Calculated properties

orthorhombic Ni8Si2P (space group Immm)
functional: r2SCAN meta-GGA
spectral extent of optical hyperbolicity: 0.00 eV
⟨ε_2^inter⟩ (800–2500 nm): 47

monoclinic Ca2Rh2Tl3 (space group C2/m)
functional: r2SCAN meta-GGA
spectral extent of optical hyperbolicity: 0.00 eV
⟨ε_2^inter⟩ (800–2500 nm): 36

YCu2Ga (space group P63/mmc)
functional: r2SCAN meta-GGA
spectral extent of optical hyperbolicity: 0.00 eV
⟨ε_2^inter⟩ (800–2500 nm): 24

tetragonal Y2PdZn (space group P4/mmm)
functional: r2SCAN meta-GGA
spectral extent of optical hyperbolicity: 0.00 eV
⟨ε_2^inter⟩ (800–2500 nm): 23

tetragonal Zr5SbAs2 (space group I4/mcm)
functional: r2SCAN meta-GGA
spectral extent of optical hyperbolicity: 0.00 eV
⟨ε_2^inter⟩ (800–2500 nm): 41

monoclinic SrPt2SnSb (space group P2_1/m)
functional: r2SCAN meta-GGA
spectral extent of optical hyperbolicity: 0.00 eV
⟨ε_2^inter⟩ (800–2500 nm): 35

ThCo5 (space group P6/mmm)
functional: r2SCAN meta-GGA
spectral extent of optical hyperbolicity: 0.00 eV
⟨ε_2^inter⟩ (800–2500 nm): 54

monoclinic Zr4TiBi (space group C2/c)
functional: r2SCAN meta-GGA
spectral extent of optical hyperbolicity: 0.00 eV
⟨ε_2^inter⟩ (800–2500 nm): 46